| Compound | Symmetry | Case | Method | Remark | Result |
|---|---|---|---|---|---|
| rhombohedral Au2Ni3Sn2 | R-3m | neutral nickel-on-gold antisite defect, 28 atoms per supercell, pure elements as reference | DFT (r2SCAN) | - | formation energy 0.43 eV |
| triclinic In6As5Sb | P-1 | germanium dopant on an arsenic site (site 2 of 3), 1 out of 10 | DFT-PBEsol | - | density of states within about 0.4 eV of the Fermi level 0.490 states/eV per atom |
| cubic Na2PdH6 | Fm-3m | (111) surface plane, 8.3-Å-thick slab | hybrid DFT (HSE06) | - | surface energy 0.17 J/m² |
| orthorhombic Ir3B2 | Fdd2 | (010) surface plane, 6.0-Å-thick slab | DFT (LDA) | - | work function 5.49 eV |
| hexagonal ZrCuAl | P-6m2 | (11-20) surface plane, 4.2-Å-thick slab | WC | doubtful: it includes the strain energy of another functional's geometry | surface energy 2.04 J/m² |
| SrThBr6 | - | iodine dopant on a bromine site (next to 2 Th) in a sheet, 1 out of 24 | hybrid DFT (HSE06) | - | calculated widest gap near the Fermi level 3.619 eV; calculated gap between filled and empty levels 3.619 eV |
| cubic IrPt3 | Pm-3m | (111) surface plane, 13.5-Å-thick slab | HSEsol | - | work function 5.84 eV |
| Cd2ZnS2Te | Cm | (010) surface, 8.3 Å film | BEEF-vdW | - | ionization energy 5.94 eV |
| alpha-YSF | P4/nmm | (100) surface, 20.5 Å film | r²SCAN+D3(BJ)+SOC | - | calculated band gap 1.93 eV |
| LaPtRhGe2 | - | (100) thin film, about 8 Å thick, orientation given in the ordered crystal's axes, with ruthenium in place of the outermost platinum | hybrid DFT (HSE06) | - | work function 3.90 eV |
| monoclinic Zr5SSe9 | Cm | - | PET-MAD-S 1.6+D3(BJ) (machine-learned potential) | - | formation energy -1.61 eV per atom |
| AgNCO | P21/m | Bi substituting for C, 1 in 8 | hybrid DFT (HSE06) | - | calculated gap between filled and empty levels 1.945 eV; net spin moment of the cell 1 μB; largest spin moment on one atom 0.680 μB |